Computed values

Pb substituting for Lu (7-fold site) in Lu3TaO7 [C2221] (1 in 12) was studied in vdW-DF-cx, where its total spin magnetic moment of the cell equals 1 μ_B and its largest atomic spin magnetic moment equals 0.241 μ_B.
Within mBEEF, Ru substituting for Pb in alpha-PbO [P4/nmm] (1 in 16) is found to have a total spin magnetic moment of the cell of 2 μ_B.
Within DFT-r2SCAN, a N-on-O substitution (NO) (next to 1 H and 1 P) in ferroelectric RDP (RbH₂PO₄) (sublattice concentration 1/16) is found to have a total spin magnetic moment of the cell of 1 μ_B and a largest atomic spin magnetic moment of 0.292 μ_B.
Within optB88-vdW, a P-on-Sn substitution (PSn) (site 1 of 4) in ordered Si₀.₅Sn₀.₅ [P3m1, No. 156] (sublattice concentration 1/16) (remark: doubtful: the moment doesn't fit the electron count, so bands are partly filled on this k-mesh) is found to have a total spin magnetic moment of the cell of 0.632 μ_B and a largest atomic spin magnetic moment of 0.049 μ_B.
Within MS-PBEl, a neutral H interstitial (Hᵢ) in KCsSeF₆ [P312, No. 149] (supercell of 27 atoms) is found to have a total spin magnetic moment of the cell of 1 μ_B and a largest atomic spin magnetic moment of 0.389 μ_B.
Within MS1, a Hf-on-Y substitution (HfY) (8-fold site) in TaY₃O₇ [Cmcm, No. 63] (sublattice concentration 1/12) is found to have a total spin magnetic moment of the cell of 1 μ_B and a largest atomic spin magnetic moment of 0.528 μ_B.
Within rSCAN, a Bi-on-Mg substitution (BiMg) in MgTe [R3̄m, No. 166] (sublattice concentration 1/14) is found to have a total spin magnetic moment of the cell of 1 μ_B and a largest atomic spin magnetic moment of 0.335 μ_B.
A vanadium-on-Ca substitution in SnCa₂O₄ [Pbam, No. 55] (sublattice concentration 1/8) was studied in DFT (LDA), where its total spin magnetic moment of the cell equals 2.938 μ_B and its largest atomic spin magnetic moment equals 2.759 μ_B.
A neutral vacant Ga site (VGa) in Ga₂BaO₄ [Ama2, No. 40] (supercell of 42 atoms) was studied in r²SCAN+rVV10, where its total spin magnetic moment of the cell equals 1 μ_B and its largest atomic spin magnetic moment equals 0.704 μ_B.
A neutral vacant Rb site (VRb) (next to 2 Br, 3 Cl and 1 H) in Rb₄HCl₂Br [P2/m, No. 10] (supercell of 32 atoms) was studied in DFT-PBEsol, where its total spin magnetic moment of the cell equals 1 μ_B and its largest atomic spin magnetic moment equals 0.319 μ_B.
Within OFR2, a N-on-O substitution (NO) in OsRuSrO₆ [P312, No. 149] (5.56% N doping) (remark: doubtful) is found to have a total spin magnetic moment of the cell of 1 μ_B and a largest atomic spin magnetic moment of 1.337 μ_B.
A Ge-on-Bi substitution (GeBi) in K₂Ca₂SbBi [P4mm, No. 99] (sublattice concentration 1/4) was studied in DFT-PBEsol, where its total spin magnetic moment of the cell equals 1 μ_B and its largest atomic spin magnetic moment equals 0.386 μ_B.
Within DFT-PBEsol, a N-on-O substitution (NO) in AuScBa₂O₆ [Fm3̄m, No. 225] (sublattice concentration 1/24) is found to have a total spin magnetic moment of the cell of 1 μ_B and a largest atomic spin magnetic moment of 0.622 μ_B.
Within r²SCAN+D3(BJ)-ATM, a neutral vacant N site (VN) in WTiK₂N₄ [I4̄, No. 82] (supercell of 40 atoms) is found to have a total spin magnetic moment of the cell of 1 μ_B and a largest atomic spin magnetic moment of 0.160 μ_B.
Within r²SCAN+D3(BJ), a Se-on-I substitution (SeI) in MgRb₂Cl₂I₂ [I4/mmm, No. 139] (sublattice concentration 1/10) is found to have a total spin magnetic moment of the cell of 1 μ_B and a largest atomic spin magnetic moment of 0.620 μ_B.
Within DFT-PBEsol, Co substituting for Ge in GeS2 [P42/nmc] (1 in 8) (remark: doubtful: the moment doesn't fit the electron count, so bands are partly filled on this k-mesh) is found to have a total spin magnetic moment of the cell of 3.202 μ_B and a largest atomic spin magnetic moment of 1.824 μ_B.
Within r²SCAN+rVV10, a Ni-on-Li substitution (NiLi) (3-fold site) in Li₂O [Pnma, No. 62] (sublattice concentration 1/32) is found to have a total spin magnetic moment of the cell of 1 μ_B and a largest atomic spin magnetic moment of 0.929 μ_B.
A neutral vacant P site (VP) in AuBa₂P [R3̄m, No. 166] (supercell of 28 atoms) was studied in DFT-r2SCAN (remark: doubtful: the moment doesn't fit the electron count, so bands are partly filled on this k-mesh), where its total spin magnetic moment of the cell equals 1.25 μ_B and its largest atomic spin magnetic moment equals 0.022 μ_B.
Within DFT-r2SCAN, an As-on-P substitution (AsP) in CoPO₄ [Pnma, No. 62] (25% As doping) (remark: not the ground state) is found to have a total spin magnetic moment of the cell of 16 μ_B and a largest atomic spin magnetic moment of 3.037 μ_B.
Within DFT-r2SCAN, a neutral vacant Fr site (VFr) in Rb₂FrBr₃ [P3̄m1, No. 164] (supercell of 24 atoms) is found to have a total spin magnetic moment of the cell of 1 μ_B and a largest atomic spin magnetic moment of 0.119 μ_B.
A neutral vacant Fe site (VFe) in Co₃FeSi₄ [R3, No. 146] (supercell of 32 atoms) was studied in DFT-HSE06 (remark: doubtful), where its total spin magnetic moment of the cell equals 10 μ_B.
Within M05-2X, a neutral Zr interstitial in Hf2ZrS4Se2 [P-3m1] (36-atom cell) (remark: doubtful) is found to have a total spin magnetic moment of the cell of 0.500 μ_B and a largest atomic spin magnetic moment of 0.081 μ_B.
Within r²SCAN+D3(BJ)-ATM, O substituting for F (site 1 of 3) in ZnInF5 [C2/c] (1 in 20) is found to have a total spin magnetic moment of the cell of 1 μ_B and a largest atomic spin magnetic moment of 0.844 μ_B.
An Au-on-Si substitution (AuSi) in beta-Si₃N₄ [P6₃/m, No. 176] (sublattice concentration 1/18) was studied in DFT-HSE06 (remark: doubtful: two programs disagree under PBEsol), where its total spin magnetic moment of the cell equals 1 μ_B and its largest atomic spin magnetic moment equals 0.252 μ_B.
Within DFT-PBEsol, a neutral H interstitial in GaAl6P4As3 [R3m] (42-atom cell) (remark: doubtful) is found to have a total spin magnetic moment of the cell of 0.124 μ_B and a largest atomic spin magnetic moment of 0.010 μ_B.
Within PBEsol+SOC, As substituting for S (6-fold site) in RbKAu2S2 [Amm2] (1 in 8) is found to have a total spin magnetic moment of the cell of 0.992 μ_B, a largest atomic spin magnetic moment of 0.250 μ_B and a magnitude of the largest atomic orbital magnetic moment of 0.029 μ_B.
A Mo-on-Ta substitution (MoTa) in Pd₉Ta₂Mg [P4/mmm, No. 123] (sublattice concentration 1/8) was studied in BEEF-vdW (remark: doubtful), where its total spin magnetic moment of the cell equals 2.215 μ_B.
A neutral vacant Al site (VAl) (site 2 of 3) in Al₃Ga₃InP₇ [R3m, No. 160] (supercell of 42 atoms) was studied in r²SCAN+rVV10, where its total spin magnetic moment of the cell equals 2.914 μ_B and its largest atomic spin magnetic moment equals 0.409 μ_B.
Within r²SCAN+rVV10, a Cd-on-Co substitution (CdCo) in GaCoCr₂O₆ [R3, No. 146] (sublattice concentration 1/4) (remark: doubtful: the cells may be in different spin or electronic states, so their differences needn't come from the stated change) is found to have a total spin magnetic moment of the cell of 29 μ_B and a largest atomic spin magnetic moment of 2.475 μ_B.
Si substituting for P in LiBaPO4 [Cc] (1 in 6) was studied in optB88-vdW, where its total spin magnetic moment of the cell equals 1 μ_B and its largest atomic spin magnetic moment equals 0.464 μ_B.
Within DFT-r2SCAN, an In-on-Ca substitution (InCa) in sodalite-type Al₆Ca₄O₁₃ (sublattice concentration 1/8) is found to have a total spin magnetic moment of the cell of 0.999 μ_B and a largest atomic spin magnetic moment of 0.301 μ_B.
A neutral Mn-on-Se antisite in MnNiSe2O8 [P-3m1] (36-atom cell) was studied in PBEsol+U (remark: not the ground state), where its total spin magnetic moment of the cell equals 22 μ_B and its largest atomic spin magnetic moment equals 4.705 μ_B.